First-principles data

S4TaW [Cm, No. 8] by MS2 => density of states N(E) averaged over approximately E_F ± 0.2 eV 0.392 states/eV per atom
Ge2NiTi(100) [Pmn21, No. 31], 7.7 Å thick by GGA-PBEsol => density of states N(E) averaged over approximately E_F ± 0.2 eV 0.597 states/eV per atom
Cu5Ni2(100) [C2/m, No. 12], 12.4 Å thick by r2SCAN meta-GGA => density of states N(E) averaged over approximately E_F ± 0.2 eV 0.592 states/eV per atom
CaF2-type Al2Pt(110), 12.5 Å thick by rev-vdW-DF2 (remark: doubtful: the k-mesh, or the interpolation on it, may be too coarse) => density of states N(E) averaged over approximately E_F ± 0.2 eV 0.430 states/eV per atom